r2SCAN+rVV10 predicts that the reaction O-H* + AlMe2(OiPr) → O-AlMe(OiPr)* + CH4 (first ligand exchange) on OH-terminated anatase TiO2(001) with 4.7 terminal OH groups per nm² (1.28 nm² surface cell) has a TS distance between the H and C atoms that become bonded of 1.51 Å, a TS distance between the Al and O atoms that become bonded of 1.91 Å, a d(O–H) at the TS (bond cleaved) of 1.14 Å, a d(Al–C) at the TS (bond cleaved) of 2.12 Å and a lower bound on the imaginary mode frequency at the first-order saddle point of 996 cm⁻¹. harmonic transition-state theory on RPBE//rev-vdW-DF2 predicts that the reaction Rh(EtCp)(cod)* + H* → Rh(cod)* + EtCpH* on Rh(211) (EtCpH: 1-ethylcyclopentadiene, cod: 1,5-cyclooctadiene) (remark: an adsorbate's ring lies on the surface, and has nearly left its metal; the saddle is only one stage's, and another may be higher; a lower path, on which other bonds change too, may exist; the barrier may be far too high, as the path may not begin at the reactant's lowest pose; DFT didn't follow the whole path) has a 200 °C forward rate constant per site at unit coverages, log10(k/s⁻¹) of 1.9, a 300 °C forward rate constant per site at unit coverages, log10(k/s⁻¹) of 3.8 and a 400 °C forward rate constant per site at unit coverages, log10(k/s⁻¹) of 5.2. RPBE on rescaled r2SCAN geometries gives NbSi2 (P6222) (remark: not checked against measurements) a ballistic conductance per cross-sectional area of the bulk crystal for [11-2-3] transport at room temperature of 0.367 ×10¹⁵ S/m². HSE06 predicts that Ca_Ga-Zn_Ga in beta-gallia (charge -1, spin 1/2, on the Ga site with 4 O at a mean 1.84 Å and the Ga site with 6 O at a mean 2.00 Å, about C1 symmetry, nucleus: Ga with 4 O at 1.83 to 1.87 Å, 3.38 Å from the atom with the most spin) has a ⁶⁹Ga quadrupole coupling constant of -18.1 MHz, an asymmetry parameter η of 0.50, a net spin within the atom's Voronoi cell of -0.002 electrons, a net s-electron spin within the atom's projector augmented-wave sphere of -0.001 electrons, an integrated p spin density inside the atomic PAW sphere of -0.002 electrons and a d contribution to the site's PAW-sphere spin magnetisation of 0.001 electrons. HSE06 on r2SCAN geometries gives a Ga atom (bonded to 4 O; to 5 O without the defect; 3.70 Å from the defect) at an O vacancy holding one H (charge -1; as H on metal; the missing O was bonded to 3 Ga; nearest metals Ga at 1.5 Å, Ga at 2.1 Å, Ga at 2.4 Å, Ga at 3.7 Å and Ga at 3.8 Å) in amorphous 1:4:1 indium-gallium-zinc oxide (remark: such values missed their lab check; a learned potential made the glass; metals trap two of the electrons, and in HSE06 such forms are almost never as stable as charge +1; the sign means little, as η is near 1) a ⁷¹Ga NMR quadrupolar coupling parameter C_Q of 19.3 MHz. B3LYP-D4/C-PCM gives the second transition state of Y-O bond breaking during aqueous etching of Y2O3 with HF (modeled by the YF2(H2O)-OY(OH)2(H2O) cluster) (3 further explicit waters, etchant at 1 mol/L, a path on which the metal first binds the new group; at this point: Y-O breaks) an Y-O bond distance (bond to the leaving group) of 3.261 Å and a magnitude of the imaginary frequency ν‡ of 70 cm⁻¹. r2SCAN+rVV10 gives Sn-substituted wurtzite Zn0.67Mg0.33O (cation-site fraction 4.17%) with compensating cation vacancies (cation-site fraction 4.17%) (zero stress, one Zn28Mg16Sn2O48 special quasirandom structure (SQS)) an average first-shell bond length of Zn of 1.969 Å and an average first-shell bond length of Mg of 1.973 Å. HSE06 on r2SCAN geometries gives an In atom (bonded to 5 O; to 6 O without the defect; 2.64 Å from the defect) at an O vacancy (charge +2; the missing O was bonded to 3 In; nearest metals In at 2.2 Å, In at 2.4 Å, In at 2.6 Å, In at 3.0 Å and In at 3.4 Å) in amorphous In2O3 (remark: such values missed their lab check, which had only other elements; a learned potential made the glass; the sign means little, as η is near 1) a ¹¹⁵In nuclear quadrupole coupling constant (C_Q) of -148 MHz. PBEsol ΔSCF on r2SCAN geometries gives F_S-Ta_Mo in 2H-molybdenum(IV) sulfide (P63/mmc) (2H polytype, at the measured lattice, charge 0, atom: F with 1 Ta at 2.19 Å, 2 Mo at 2.22 to 2.23 Å and 1 S at 2.81 Å, part of the defect) (remark: such values missed their lab check, which had only other elements) a F 1s BE shift referenced to the fluorine-on-sulfur defect with charge -1 of 2.28 eV. r2SCAN+rVV10 gives an N atom (bonded to H, C and Si; one of 2 alike) of intact adsorbed SiH2(NHtBu)2 on adsorbate-free Ru (0001) facet (adsorbate coverage of 0.63 per nm²) (remark: at best metastable, as a reacted form is lower) an interatomic distance between bonded N and H atoms of 1.01 Å, an interatomic distance between bonded N and C atoms of 1.46 Å, an interatomic distance between bonded N and Si atoms of 1.72 Å and a height above the topmost non-hydrogen atom of the adsorbate-free surface of 3.9 Å. harmonic transition-state theory on RPBE//rev-vdW-DF2 predicts that the reaction Co(CH2CHCH2)* → Co(CH2CHCH)* + H* on Co/Si-terminated CoSi2(110) (remark: the surface itself rearranges) has a log10 of the forward rate constant in s⁻¹ at 200 °C of 5.5, a log10 of the forward rate constant in s⁻¹ at 300 °C of 6.8, a log10 of the forward rate constant in s⁻¹ at 400 °C of 7.7 and a log10 of the site-normalized backward rate constant in s⁻¹ at unit coverages, 300 °C of 8.8. r²SCAN predicts that an O vacancy holding one H (charge 0; with one electron trapped on metals) in amorphous 1:3:6 indium-gallium-zinc oxide (remark: not checked against measurements; a learned potential made the glass; such forms are almost never the stable ones; some sites may ionize in a larger cell) has a mean overall electron spin resonance rms line width due to In, Ga and H hyperfine structure across 28 sites of 130.0 mT, a minimum standard deviation of the full EPR spectrum due to In, Ga and H hyperfine coupling among 28 sites of 3.5 mT, a second-moment width √M2 of the whole EPR spectrum from In, Ga and H hyperfine couplings (highest of 28 sites) of 670.9 mT and a 1σ variation in the total rms hyperfine broadening of the ESR spectrum by In, Ga and H nuclei over 28 sites of 178.4 mT.